Calculated properties

When Hf2Cd [I4/mmm] (after r2SCAN structural relaxation) is calculated with LAK, the ρ₀λ product along a (constant mean free path approximation) is 18.4 ×10⁻¹⁶ Ω m², the (ρ₀λ)_c, constant mean free path is 23.7 ×10⁻¹⁶ Ω m² and the ρλ product (constant mean free path, from the direction-averaged conductivity) is 19.9 ×10⁻¹⁶ Ω m². When YWC2 [Pnma] (r2SCAN-optimized geometry with lattice parameters b < a < c) is calculated with r2SCAN meta-GGA, the ρ₀λ product along a (constant mean free path approximation) is 34.2 ×10⁻¹⁶ Ω m², the product of bulk resistivity and electron mean free path for current along b, with constant mean free path is 17.1 ×10⁻¹⁶ Ω m², the (ρ₀λ)_c, constant mean free path is 19.8 ×10⁻¹⁶ Ω m² and the ρλ product (constant mean free path, from the direction-averaged conductivity) is 21.7 ×10⁻¹⁶ Ω m². When LaRu2P2 [I4/mmm] (after r2SCAN structural relaxation) is calculated with HSE06 hybrid DFT, the ρ₀λ product along a (constant mean free path approximation) is 18.5 ×10⁻¹⁶ Ω m², the (ρ₀λ)_c, constant mean free path is 9.57 ×10⁻¹⁶ Ω m² and the ρλ product (constant mean free path, from the direction-averaged conductivity) is 14.1 ×10⁻¹⁶ Ω m². We ran LAK on CaNi2P2 [I4/mmm] (after r2SCAN structural relaxation) and found that its ρ₀λ product along a (constant mean free path approximation) is 13.7 ×10⁻¹⁶ Ω m², its (ρ₀λ)_c, constant mean free path is 10.2 ×10⁻¹⁶ Ω m² and its ρλ product (constant mean free path, from the direction-averaged conductivity) is 12.3 ×10⁻¹⁶ Ω m². We ran r²SCAN + SOC on Zr2Ni7 [C2/m] (r²SCAN meta-GGA geometry, axes labelled b, c, a from longest to shortest) and found that its ρλ product (constant mean free path, from the direction-averaged conductivity) is 13.2 ×10⁻¹⁶ Ω m². When La3MgBi5 [P63/mcm] (after r2SCAN structural relaxation) is calculated with DFT (PBEsol) (remark: without dispersion, so weakly bound layers or chains may lie too far apart), the ρ₀λ product along a (constant mean free path approximation) is 38.7 ×10⁻¹⁶ Ω m², the (ρ₀λ)_c, constant mean free path is 22.9 ×10⁻¹⁶ Ω m² and the ρλ product (constant mean free path, from the direction-averaged conductivity) is 31.4 ×10⁻¹⁶ Ω m². When RhZn [Pm-3m] is calculated with LAK (remark: not checked against measurements), the ρ₀λ product (constant mean free path approximation) is 7.36 ×10⁻¹⁶ Ω m². We ran DFT (PBEsol) on CaAu2 [Imma] (r2SCAN structure, axes a < b < c) and found that its ρ₀λ product along a (constant mean free path approximation) is 12.5 ×10⁻¹⁶ Ω m², its product of bulk resistivity and electron mean free path for current along b, with constant mean free path is 21.1 ×10⁻¹⁶ Ω m², its (ρ₀λ)_c, constant mean free path is 15.2 ×10⁻¹⁶ Ω m² and its ρλ product (constant mean free path, from the direction-averaged conductivity) is 15.5 ×10⁻¹⁶ Ω m².